First-principles data

With DFT (r2SCAN), we obtain for a Ga atom (neighbours O at 1.80, 1.81, 2.03 and 2.03 Å; nearest metal Ga at 2.76 Å; 2.16 Å from the defect) at an O vacancy (charge +2; the missing O was bonded to 3 Ga; nearest metals Ga at 2.2 Å, Ga at 2.3 Å, Ga at 2.3 Å, Ga at 3.4 Å and In at 3.4 Å) in amorphous In-Ga mixed oxide with a molar In-to-Ga ratio of 1:5 (remark: not checked against measurements; a learned potential made the glass; without the cell's charged background, about 0.2 eV higher per unit of positive charge; with the core hole its sign may differ) a Ga 1s BE shift (initial state only) vs. mean Ga BE of the defect-free film of 0.66 eV and a defect-induced initial-state shift in the Ga 1s binding energy of the same atom of 0.91 eV.
With LAK ΔSCF on r2SCAN geometries, we obtain for an In atom (with a share of the trapped electrons; neighbours O at 2.06, 2.14 and 2.15 Å; nearest metal In at 2.84 Å; 1.44 Å from the defect) at an O vacancy (charge 0; the missing O was bonded to 3 In; nearest metals In at 1.4 Å, In at 2.1 Å, In at 2.2 Å, Ga at 3.1 Å and Zn at 3.3 Å) in amorphous phase of In-Ga-Zn-O with 2:3:1 cation stoichiometry (remark: not checked against measurements; a learned potential made the glass) an In 3d XPS binding energy shift vs. the mean over In atoms in the defect-free film of -0.60 eV.
With r2SCAN+rVV10 on rev-vdW-DF2 geometries, we obtain for an ordered monolayer of the phosphonic acid C6H2F5O3P (R-PO(OH)2 → RPO3H* + ½ H2, R = pentafluorophenyl) on unmodified iridium (111) (areal density 3.93 nm⁻², 2-molecule supercell) (remark: not checked against measurements; a thicker slab probably binds a little more strongly) an average reaction energy per adsorbate (uncoated surface and gas as reference, negative = favourable) of -2.00 eV.
With hybrid DFT (HSE06), we obtain for a Si atom (bonded to 4 O at 1.57 to 1.79 Å; 3.3 Å from the defect's centre; 3.6 Å into the amorphous SiO2 from the interface) at an O vacancy (charge +2; 1.3 Å into the amorphous SiO2 from the interface) in a stack of a-SiO2/(-201) β-Ga2O3 heterostructure (remark: one small model of the interface; includes a wider rearrangement of the stack; atoms move off their sites) a net charge on Si from ground-state IAO population analysis of 1.84 e.
With r2SCAN+rVV10, we obtain for the band of the antisymmetric Zr-O stretch of OH bonded to two Zr (2 modes per cell) at the reacting site after the step O-H* + HfCl4 → O-HfCl3* + HCl on hydroxylated (001) face of monoclinic-phase ZrO2 with bridge-bonded OH at an areal density of 7.5 nm⁻² (1.1 nm² per periodic cell) (remark: such values missed their lab check in r2SCAN+rVV10; the product may have lower forms; less sure, as it couples to atoms that were held) a lower end of the band's harmonic frequency range of 520 1/cm and a harmonic vibrational frequency of the band's highest mode of 532 1/cm.
Calculations on an O atom (bonded to 1 In and 2 Ga; 3.17 Å from the defect) at interstitial H (charge -1; as a hydroxyl; nearest metals In at 2.6 Å, In at 2.6 Å, Ga at 2.7 Å, Ga at 2.8 Å and Ga at 3.0 Å) in amorphous In-Ga-Zn oxide (In:Ga:Zn = 1:2:1) with HSE06 on r2SCAN geometries (remark: such values missed their lab check; a learned potential made the glass; metals trap two of the electrons, and in HSE06 such forms are almost never as stable as charge +1; includes a lasting rearrangement of the glass) yield a ¹⁷O quadrupolar coupling constant C_Q of 6.04 MHz.
Calculations on Si-O bond cleavage in Si(OH)2-O of ring Si(OH)2O(SiH2O)3 by H3PO4 with H3O⁺ in water (SiO2 cluster model) (extra explicit H2O: 3, etchant: 1 mol/L, preassociated, mechanism: associative) with B3LYP-D4/C-PCM (remark: this method missed its lab check) yield a Gibbs free energy rise ΔG (25 °C, between the two barrier-defining points of ωB97M-V) of 69.1 kJ mol⁻¹.
With DFT (r2SCAN), we obtain for Sn incorporated on the La sublattice in A-type La2O3 (N↑ − N↓ equivalent to 0 μB at q = +1 and 1 μB at q = 0, higher-lying local minimum at q = +1) (remark: one charge is never the lowest (negative U); such values missed their lab check) an emission linewidth at 0 K for electron capture by the +1 charge state of 0.50 eV.
With ωB97X-D3(BJ), we obtain for gaseous P(SMe)3 (name: tris(methanethiolato)phosphine) a Hirshfeld charge of the phosphorus atom of 0.07 e, a least positive Hirshfeld charge on one methanethiolato ligand of -0.05 e and a most positive Hirshfeld charge on one methanethiolato ligand of -0.01 e.
Calculations on Pt(CH3)2(CO)2 on Pt(111) with detailed balance with unit sticking on optB88-vdW//rev-vdW-DF2 (remark: the same calculation in rev-vdW-DF2 missed its lab check on binding energies) yield a log10 of the desorption rate constant in s⁻¹ at 200 °C of -10.3, a log10 of the desorption rate constant in s⁻¹ at 300 °C of -5.3 and a log10 of the desorption rate constant in s⁻¹ at 400 °C of -1.9.
Calculations on the band of the C-H stretch of CH3 bonded to N (the 4th highest in wavenumber of 4 such; one mode per cell) at the reacting site after the step Hf(NMe2)4 → Hf(NMe2)3* + NMe2* on Ru(0001) surface with a (2×2) overlayer of O in hcp hollows at 0.25 ML coverage (1.0 nm² per periodic cell) with r2SCAN+rVV10 (remark: such values missed their lab check in r2SCAN+rVV10; the product may have lower forms) yield a ν̃_harm of 2715 1/cm, an anharmonicity-corrected wavenumber (Morse model) of 2582 1/cm and a harmonic wavenumber ν̃ of the deuterated analogue (D instead of H) of 1978 1/cm.
Calculations on the reaction CuCl* → Cu* + Cl* on Al-terminated θ-CuAl2(001) precovered with 5.5 Cu per nm² (1.46 nm² cell) with RPBE//rev-vdW-DF2 (remark: the surface itself rearranges; an adsorbed state may be short-lived; the layer has a lower arrangement that the search missed; the layer rearranges into a lower form than its reference; a lower path, on which other bonds change too, may exist) yield a transition-state energy relative to the separately adsorbed products of 0.57 eV.
With LAK on r2SCAN geometries, we obtain for an O atom (bonded to 1 In and 3 Zn; 3.11 Å from the defect) at an O vacancy (charge +2; the missing O was bonded to 1 In, 1 Ga and 2 Zn; nearest metals Zn at 1.9 Å, Zn at 2.2 Å, Ga at 2.4 Å, In at 2.6 Å and Zn at 3.1 Å) in amorphous phase of In-Ga-Zn-O with 5:1:6 cation stoichiometry (remark: such values missed their lab check; a learned potential made the glass) a ¹⁷O quadrupolar coupling constant C_Q of -2.66 MHz.
With hybrid DFT (HSE06), we obtain for an O vacancy near the interface of monoclinic ZrO2 with its (001) face on amorphous SiO2 (0.6 Å from interface 2 in a-SiO2, coordinated by 1 Si and 1 Zr) (remark: one site in one model; a metastable level; this method missed its lab check) a height of the +1/0 charge-state transition level above the valence band maximum of monoclinic ZrO2 of 3.22 eV, a depth of the (+1/0) transition level below the m-ZrO2 conduction-band edge of 1.99 eV, a (+1/0) charge transition level above the VBM of amorphous SiO2 of 3.84 eV and a trap depth below the conduction band of amorphous SiO2, +1/0 transition of 3.63 eV.
Calculations on the reaction Si-O + HCl → Si-Cl + H-O of one molecule with one Si-O bond in a-SiO2 (normal density, bond-switching model) (a single 1.63 Å bond, picked for its low product energy, between the attacked Si (bound to 4 O) and the leaving O (bound to 2 Si, bond angle 130°)) with transition-state theory on r2SCAN+rVV10 (remark: not checked against measurements; the glass is a bond-switching model; rough, as the saddle's unstable mode wasn't resolved; no tunnelling or back reaction) yield a log10 of the attempt frequency in s⁻¹ at 25 °C, including the zero-point energy factor of 12.0, a log10 of the first-order rate constant in s⁻¹ at 400 °C for a molecule adjacent to the bond of 3.6, a log10 per-bond rate (s⁻¹, equilibrated with 1 bar of gas, 400 °C) of -1.1, a log10 of the attempt frequency in s⁻¹ at 400 °C, including the zero-point energy factor of 11.9, a log10 of the first-order rate constant in s⁻¹ at 900 °C for a molecule adjacent to the bond of 7.1 and a log10 per-bond rate (s⁻¹, equilibrated with 1 bar of gas, 900 °C) of 1.6.
Calculations on an MFM capacitor at V = 0 (film: Pca21 Hf0.5Zr0.5O2 (001), both electrodes: Ti (0001)) (8 cation planes thick, ordered alloy, hcp Ti strained to fit the film, abrupt single-domain model, polarization counted from cubic fluorite, polarized from bottom to top, with one O moved from the film's outermost layer into the electrode at the bottom interface, one per 79 Å², neutral cell, planes counted from the interface that the polarization points away from) with r2SCAN+rVV10 (remark: not checked against measurements; the film became distorted at an interface) yield an average Bader charge of the cations in cation plane 7 of 2.54 e and an average Bader charge of the cations in cation plane 8 of 1.95 e.
With PBEsol on HSE06 geometries, we obtain for a complex of Sc incorporated on the Si sublattice and O incorporated on the C sublattice in 4H-SiC in P63mc (4H polytype, charge 0, spin 1/2, on the hexagonal site of C and the quasi-cubic site of Si, about C1 symmetry, nucleus: Si with 3 C at 1.86 to 1.87 Å, with the most spin) an atomic spin population (Voronoi partitioning) of 0.384 electrons.
With ωB97M-V/C-PCM//B3LYP-D4, we obtain for H3PO4 cleavage of the Si-O bond in Si(CH2CH2CF3)(OH)2-OSiH3, a cluster model of a low-k film or silane monolayer, in aqueous solution (3 extra explicit H2O, [etchant] = 1 M, associative pathway) (remark: this method missed its lab check; in ωB97M-V/SMD it lies below a neighboring minimum, so is no barrier from that side) a ΔG‡(TS2) with respect to the separated reactants for Si–O bond scission at 25 °C of 63.4 kJ mol⁻¹.
Calculations on the gas-phase dissociative electron attachment e⁻ + AsMe2(NEtMe) → AsMe(NEtMe) + CH3⁻ with ωB97M-V//ωB97X-D3(BJ) (remark: not checked against measurements) yield a 0 K thermochemical limit for the reaction of 2.56 eV.
Calculations on substitutionally F-doped MgZnO2 (Pmc21), F_O on 1.56% of the O sites, 6.6×10²⁰ cm⁻³ (ordered alloy, periodic array of neutral dopants, site beside 2 Mg and 2 Zn, at the undoped r2SCAN lattice, site symmetry m, no spin-orbit coupling) with DFT (r2SCAN) (remark: not checked against measurements; another form is close in energy, and other methods may prefer it) yield an EV(doped) − EV(undoped) with the host cores aligned of -0.010 eV, a spectral weight retained by the valence band edge of 94 %, a fluorine character of the valence band edge of 0.0 %, a conduction-band shift ΔEc relative to the undoped crystal, aligned at the host cores of -0.069 eV, a fraction of spectral weight preserved at the conduction band edge of 99 % and a F-projected weight of the conduction-band edge of 0.6 %.
With ωB97X-D3(BJ), we obtain for the gas-phase ligand exchange SiH2ICH2CH3 + Zn(C2H5)2 → SiH2(CH2CH3)2 + Zn(C2H5)I a S(TS) − S(separated reactants) at 298 K and 1 bar on the singlet spin surface of -195.4 J/(mol K) and a zero-point energy of the singlet transition state relative to the separated reactants of 3.1 kJ mol⁻¹.
With r2SCAN+rVV10//rev-vdW-DF2, we obtain for the reaction MoHCp(CO)3* → MoH(cyclo[CCHCHCHCH])(CO)3* + H* on Mo(110) precovered with 1.7 (Cp) per nm² (slab cell with a surface area of 1.75 nm²) (remark: the same calculation in rev-vdW-DF2 missed its lab check on clean surfaces' barriers; the barrier may be too high, as the path starts above the reactants' lowest state) a transition-state level on the energy profile, with the gas-phase reactant as zero of -4.29 eV.
With RPBE//r2SCAN+rVV10, we obtain for the reaction NH3(g) + Cl* → NH2* + HCl(g) (exchange with a surface group; the molecule's H atom bonds to the surface group's Cl atom, and the rest of the molecule stays on the surface) at a surface In atom on otherwise clean InN(10-10) (a neighbouring N bears H, 1.61 nm² cell) (remark: not checked against measurements) an E_ads before reaction (negative = bound) of -1.09 eV and a reaction energy from separated reactants to separated products of 0.99 eV.
With PBE0-D3(BJ)//ωB97X-D3(BJ), we obtain for the initial complex of CoCl2 with SiH2I2 on the gas-phase ligand-exchange pathway to CoClI + SiH2ClI (total spin 3/2) (remark: not checked against measurements) a ΔH_298 with respect to the isolated reactants of -55.3 kJ mol⁻¹.
With DFT (r2SCAN), we obtain for a Ru interstitial defect in NbSi2 in P6222 a net Bader charge of ruthenium of -2.36 e, a local magnetic moment on Ru of 0 Bohr magnetons, a relaxation volume ΔV_rel of 21.2 Å³, a minimum Ru-Si distance of 2.21 Å and a minimum Ru-Nb distance of 2.73 Å.
Calculations on a Zn atom (bonded to 3 O and 1 H; to 4 O without the defect; 1.75 Å from the defect) at an O vacancy holding one H (charge +1; as H on metal; the missing O was bonded to 1 In and 3 Zn; nearest metals Zn at 1.9 Å, Zn at 2.3 Å, Zn at 2.5 Å, In at 2.8 Å and Zn at 3.8 Å) in amorphous In-Ga-Zn oxide (In:Ga:Zn = 2:1:2) with LAK on r2SCAN geometries (remark: such values missed their lab check; a learned potential made the glass; the sign means little, as η is near 1) yield a ⁶⁷Zn NMR quadrupolar coupling parameter C_Q of 16.7 MHz.
With RPBE//r2SCAN+rVV10, we obtain for the reaction H* + H* → H2(g) (recombinative desorption) at two bonded surface atoms (Ga-H and N-H) on otherwise clean GaN(10-10), strained by −1.5% in its plane (1.28 nm² cell) (remark: not checked against measurements) an E_rxn to fully separated products of 1.60 eV, an E_rxn, adsorbed final state, no desorption of 1.65 eV and a desorption energy of the gaseous product of -0.05 eV.
With DFT (r2SCAN), we obtain for Ce_Sr-doped cubic SrTiO3 (Pm-3m) at 6.25% Sr-site occupancy (1.0×10^21 cm^-3) (periodically doped with neutral impurities, r2SCAN cell parameters from before doping, excluding SOC) (remark: the same calculation in HSE06 missed its lab check; forms that distort the whole host were lower) a calculated energy gap change due to doping, between the band edges of host character of 0.121 eV.
Calculations on an ordered monolayer of the carboxylic acid C13H10O2 (R-COOH → RCOO* + ½ H2, R = biphenyl-4-yl) on unmodified silver (111) (areal density 4.63 nm⁻², 2-molecule supercell) with optB88-vdW on rev-vdW-DF2 geometries (remark: not checked against measurements; noisy by about 0.05 eV) yield a bare-surface work function Φ0 of 4.78 eV.
Calculations on the reaction Zn(C2H5)2(g) → ZnC2H5* + C2H5* (dissociative adsorption; ZnC2H5 goes to the N atom and C2H5 to the Al atom) at two bonded surface atoms (bare Al and bare N) on clean AlN(11-20) surface (A_cell = 1.07 nm²) with HSE06-D3(BJ)//r2SCAN+rVV10 (remark: its k-points omit Γ, so the gap may be too wide) yield a calculated thin-slab Eg including surface states prior to reaction of 4.75 eV, a slab HOMO energy vs. vacuum before reaction of -6.55 eV and a lowest unoccupied eigenvalue of the slab prior to the step (E_vac = 0) of -1.80 eV.
With B3LYP-D4/C-PCM, we obtain for the transition state of the first step in aqueous-phase Al-N cleavage of the AlN model compound AlF2(H2O)-NHAl(OH)2(H2O) by F⁻ (3 further explicit waters, etchant at 1 mol/L, a path on which the metal first binds the new group; at this point: Al-F forms and 2 H transfers) a r(Al–N_leaving) of 1.908 Å, an imaginary-mode frequency νi (magnitude) of 110 1/cm, a length of the partially formed Al-F bond of 2.454 Å and an entering group–reaction centre–leaving group angle of 78 deg.
With DFT (r2SCAN), we obtain for an In atom (bonded to 7 O; to 5 O without the defect; 2.57 Å from the defect) at interstitial H (charge +1; as a hydroxyl; nearest metals Ga at 2.4 Å, In at 2.6 Å, In at 2.7 Å, In at 2.9 Å and Ga at 3.1 Å) in amorphous In-Ga oxide (In:Ga = 1:2) (remark: not checked against measurements; a learned potential made the glass; without the cell's charged background, about 0.2 eV higher per unit of positive charge; with the core hole its sign may differ) an In 1s BE shift (initial state only) vs. mean In BE of the defect-free film of 0.17 eV and a defect-induced initial-state shift in the In 1s binding energy of the same atom of 0.11 eV.